DFT results

At the HSE06 level, Sr on Hf's site next to W on Hf's site in monoclinic HfO2 (P21/c) (remark: some electrons of W_Hf(-3) may be the host's own) shows a binding energy for n-type limit, EF = Ec (isolated defects minus complex) of -0.75 eV.